{"compound": "amorphous phase of In-Ga-Zn-O with 4:1:1 cation stoichiometry", "system": "In atom (bonded to 5 O; 3.73 Å from the defect) at an O vacancy (charge +2; the missing O was bonded to 4 In; nearest metals In at 2.0 Å, In at 2.3 Å, In at 2.5 Å, In at 2.6 Å and In at 3.1 Å)", "method": "HSE06 on r2SCAN geometries", "remark": "such values missed their lab check, which had only other elements; a learned potential made the glass; includes a lasting rearrangement of the glass", "¹¹⁵In quadrupolar coupling constant C_Q [MHz]": -82}
{"compound": "amorphous phase of In-Ga-Zn-O with 3:2:1 cation stoichiometry", "system": "In atom (bonded to 5 O and 1 H; to 6 O without the defect; 1.92 Å from the defect) at an O vacancy holding two H (charge 0; as two H on metals; the missing O was bonded to 2 In and 2 Ga; nearest metals Ga at 1.6 Å, Ga at 1.9 Å, In at 2.9 Å, In at 3.4 Å and In at 3.5 Å)", "method": "HSE06 on r2SCAN geometries", "remark": "such values missed their lab check, which had only other elements; a learned potential made the glass; includes a lasting rearrangement of the glass", "¹¹⁵In quadrupolar coupling constant C_Q [MHz]": -300}